We ran r²SCAN+rVV10 on the Ag2MgGeTe4 (001) surface (I-42m, tetragonal) (top layer half a layer of Ag, then 2 Te) and found that its tensile surface stress averaged over directions is 0.2 N/m.

We ran r2SCAN on the (010) surface of Mn2SnS4 (Cmmm) (ending in half a plane of SnS2 over Mn2S2) and found that its tensile surface stress averaged over directions is 1.3 N/m.

We ran r2SCAN on the (111) surface of Sr8Rh5 (Pm-3m) (ending in half a plane of Rh over 4 Sr) and found that its tensile surface stress averaged over directions is 1.7 N/m.

We ran r²SCAN+rVV10 on the antifluorite potassium hexachloroplatinate (111) surface (top layer KCl3, then Pt) and found that its tensile surface stress averaged over directions is 0.1 N/m.

We ran r2SCAN on the Ce2CoSi3 (20-21) surface (P6/mmm, hexagonal) (top layer CoSi3, then 4 Ce) and found that its tensile surface stress averaged over directions is 0.8 N/m.

We ran r²SCAN+U on the Dy2Co(SO4)2(TeO3)2 (010) surface (P-1, triclinic) (top layer O, then O and OTe) (remark: 4f levels left out) and found that its tensile surface stress averaged over directions is 0.4 N/m.

When the (100) surface of Ti2Mo2C3 (C2/m) (ending in half a plane of C over TiMo) is calculated with r2SCAN, the tensile surface stress averaged over directions is 0.2 N/m.

We ran r2SCAN on the LaNiBN (001) surface (P4/nmm, tetragonal) (top layer N, then La) and found that its tensile surface stress averaged over directions is 3.7 N/m.

When the (100) surface of Sc2GeTe4 (C2/m) (ending in half a plane of Ge over Te) is calculated with r²SCAN+rVV10, the tensile surface stress averaged over directions is 0.2 N/m.

We ran r²SCAN+rVV10 on the (101) surface of La2SbN (P4/nmm) (ending in Sb over La) and found that its tensile surface stress averaged over directions is 1.0 N/m.

When the Cd2ZnTe2Se (110) surface (Cmc2_1, orthorhombic) (top layer ZnSe, then CdTe) is calculated with r²SCAN+rVV10, the tensile surface stress averaged over directions is 0.1 N/m.

When the C10H4O4Pb (100) surface (P-1, triclinic) (top layer PbO (out of PbCO3), then half a layer of H, C, O, CO2 (out of PbCO3) and 2 C) is calculated with r²SCAN+rVV10, the tensile surface stress averaged over directions is 0.1 N/m.

We ran r2SCAN on the Ce3Tl5 (110) surface (Cmcm, orthorhombic) (top layer half a layer of Tl, then Ce) and found that its tensile surface stress averaged over directions is 0.6 N/m.

When the ThCr2Si2-type LaCo2P2 (103) surface (top layer Co, then P) is calculated with r2SCAN, the tensile surface stress averaged over directions is 0.9 N/m.

When the Cd2TeS (110) surface (I-42d, tetragonal) (top layer Cd, then TeS) is calculated with r²SCAN+rVV10, the tensile surface stress averaged over directions is 0.2 N/m.

When the (10-11) surface of D019 MoCo3 (P63/mmc) (ending in 2 Co over MoCo) is calculated with r2SCAN, the tensile surface stress averaged over directions is 2.3 N/m.

When the BaPtGe3 (100) surface (I4mm, tetragonal) (top layer BaPtGe3, then BaPtGe3) is calculated with r2SCAN, the tensile surface stress averaged over directions is 1.6 N/m.

We ran r²SCAN+rVV10 on the Ba2GeTe2Se2 (10-1) surface (P2_1/m, monoclinic) (top layer Ba, then Te) and found that its tensile surface stress averaged over directions is 0.1 N/m.

We ran r2SCAN on the (011) surface of MgTi4N5 (Immm) (ending in half a plane of Mg over N) and found that its tensile surface stress averaged over directions is 2.1 N/m.

We ran r2SCAN on the Na2PdF4 (001) surface (P2_1/c, monoclinic) (top layer F, then Na) and found that its tensile surface stress averaged over directions is 0.1 N/m.

When the Cu6Ge (10-11) surface (R-3m, rhombohedral) (top layer Cu, then Cu, Cu and Ge) is calculated with r2SCAN, the tensile surface stress averaged over directions is 0.8 N/m.

When the (110) surface of Sr2CoAuN (P4/mmm) (ending in half a plane of Sr over CoAuN) is calculated with r2SCAN, the tensile surface stress averaged over directions is 0.8 N/m.

When the Zr3AlC (011) surface (Cmcm, orthorhombic) (top layer Zr, then Zr, Zr and Al2C2) is calculated with r2SCAN, the tensile surface stress averaged over directions is 1.8 N/m.

When the tetragonal lead titanate (110) surface (P4mm, tetragonal) (top layer half a layer of O, then PbTiO) is calculated with r2SCAN, the tensile surface stress averaged over directions is -0.9 N/m.

We ran r2SCAN on the (100) surface of Sc3C4 (P4/mnc) (ending in C (out of ScC3) over 2 Sc, ScC2 (out of ScC3) and 2 C) and found that its tensile surface stress averaged over directions is 1.2 N/m.

When the (10-10) surface of NdAuIn (P-62m) (ending in half a plane of NdAuIn over In) is calculated with r2SCAN, the tensile surface stress averaged over directions is 1.0 N/m.

When the MgRhTeO6 (10-12) surface (P-31c, trigonal) (top layer 2 O, then 2 O and RhTe) is calculated with r2SCAN, the tensile surface stress averaged over directions is 1.3 N/m.

When the PbFCl-type neodymium oxychloride (001) surface (top layer Cl, then Nd) is calculated with r2SCAN (remark: 4f levels left out), the tensile surface stress averaged over directions is 1.7 N/m.

When the AgAsSe (10-1) surface (P2_1, monoclinic) (top layer Ag, then AsSe) is calculated with r2SCAN, the tensile surface stress averaged over directions is -0.3 N/m.

We ran r2SCAN on the (001) surface of Sc2Rh4InAl (P4/mmm) (ending in half a plane of ScIn over 2 Rh) and found that its tensile surface stress averaged over directions is 2.9 N/m.

We ran r2SCAN on the Mg6Ir (110) surface (Cmcm, orthorhombic) (top layer Mg, then 2 Mg) and found that its tensile surface stress averaged over directions is 0.3 N/m.

When the B2 SmTl (100) surface (top layer half a layer of Sm, then Tl) is calculated with r2SCAN, the tensile surface stress averaged over directions is 0.2 N/m.